Computed values

| Formula | Symmetry | Case | Theory | Density of states within about 0.2 eV of the Fermi level [states/eV per atom] | Mean Fermi velocity [10⁵ m/s] | Spin polarisation near the Fermi level [%] | Largest spin moment on one atom [μB] | measured |
|---|---|---|---|---|---|---|---|---|
| Ni3Fe | #166 | +3% (0001) biaxial strain, out-of-plane dimension fixed | PW91 | 1.243 | 2.644 | -72.69 | 2.691 | unstrained Ni3Fe (Cu3Au type, Pm-3m): ordered moment = 2.99 μB (for Fe, ordered state) |
| DyY | P-6m2 | - | SCAN | 2.240 | 1.482 | -34.03 | 5.066 | - |